Ca1 H2 [Fm3̄m, #225]
functional: the RPA on a second structure type (on r2SCAN's orbitals)
RPA total energy of the rutile-type polymorph relative to this structure: 83 meV per atom
unsigned energy difference vs. the rutile (C4) structure type within the RPA: 83 meV per atom

Al2 S4 Sr1 [Fddd, #70]
functional: DFT (r2SCAN)
mass per unit volume: 2.72 g cm⁻³
formation energy ΔEcp relative to the most competing phases: -91 meV per atom
atomisation energy per atom: 4.67 eV atom⁻¹

Bi2 Ge2 Se5 [P3̄m1, #164]
functional: vdW-DF-cx
mass per unit volume: 6.95 g cm⁻³
formation energy ΔEcp relative to the most competing phases: 8 meV per atom

Ge2 Ru1(101̄) surface [C2/m, #12]
functional: DFT (r2SCAN)
surface energy: 1.11 J/m2

Al1 C3 Ho3 [Pmma, #51]
functional: DFT (r2SCAN)
remark: 4f moments left out
magnetic moment: 0.00 μB/atom

B1 Be2 F1 O3 [R3̄c, #167]
functional: DFT (r2SCAN)
mass per unit volume: 2.24 g cm⁻³
formation energy ΔEcp relative to the most competing phases: -54 meV per atom
atomisation energy per atom: 6.32 eV atom⁻¹

Ba4P2O [Cmce], (110) surface
functional: DFT (r2SCAN)
surface energy: 0.55 J/m2

CoHPO3·H2O [Pca21]
functional: r2SCAN+U+rVV10
bulk modulus B0: 54 GPa

Co1 Ge2 Zr2 [C2/m, #12]
functional: DFT (r2SCAN)
V/N: 16.9 Å³/atom

Hg1 Ni1 Pr1(101̄0) surface [P6̄2m, #189], spin-restricted
functional: DFT (r2SCAN)
surface energy: 1.09 J/m2

Y3Ni4As4 [Immm]
functional: DFT (r2SCAN)
elastic shear modulus: 64 GPa
E: 163 GPa

CaWO4 [I41/a]
functional: DFT (r2SCAN)
magnetic moment: 0.00 μB/atom